Calculated properties

| compound | space group | functional | mean electron effective mass [m_e] |
|---|---|---|---|
| orthorhombic LiPdGeO$_{4}$ | No. 74 | r2SCAN | 0.94 |
| tetragonal Tl$_{2}$SnIBrCl$_{2}$ | No. 107 | r2SCAN+rVV10 | 0.36 |
| monoclinic C$_{3}$H$_{7}$N$_{4}$Cl | No. 15 | r2SCAN+rVV10 | 3.20 |
| C16H16Cl2N4 | P-1 | r2SCAN+rVV10 | 6.10 |
| monoclinic FrTl$_{5}$Br$_{6}$ | No. 12 | r2SCAN+rVV10 | 0.53 |
| monoclinic CsAgCdCl$_{4}$ | No. 11 | r2SCAN+rVV10 | 0.47 |
| monoclinic Na$_{3}$ScNp$_{2}$S$_{6}$ | No. 12 | r2SCAN | 0.45 |
| Cm2GeBr2 | P-3m1 | r2SCAN+rVV10 | 0.37 |
| Fe2TiO4 | P21 | r2SCAN+U | 5.40 |
| Li2PbCl4 | I-42d | r2SCAN | 0.98 |
| NOBr | P21/c | r2SCAN+rVV10 | 2.10 |
| tetragonal AgCl$_{2}$F$_{2}$ | No. 127 | r2SCAN+rVV10 | 2.70 |
| orthorhombic iron tungstate (FeWO$_{4}$) | No. 60 | r2SCAN+U | 4.50 |
| tetragonal Ca$_{5}$As$_{3}$F | No. 140 | r2SCAN | 0.65 |
| rhombohedral ZrHSeBr | No. 160 | r2SCAN+rVV10 | 0.98 |
| eta-uranium trioxide | - | r2SCAN | 36.00 |
| C30H38S12 | P-1 | r2SCAN+rVV10 | 2.70 |
| monoclinic Ba$_{3}$SrPa$_{2}$N$_{6}$ | No. 12 | r2SCAN | 0.49 |
| triclinic FeTeBr$_{7}$ | No. 1 | r2SCAN+U+rVV10 | 24.00 |
| trigonal KBaCrCl$_{6}$ | No. 163 | r2SCAN+U+rVV10 | 13.00 |
| La3GaSe6 | Cmc21 | r2SCAN+rVV10 | 0.97 |
| rhombohedral ZnInAsSe | No. 160 | r2SCAN+rVV10 | 0.08 |
| trigonal SrGeSeO$_{6}$ | No. 163 | r2SCAN | 0.63 |
| triclinic Bi$_{2}$HgF$_{12}$ | No. 2 | r2SCAN+rVV10 | 0.69 |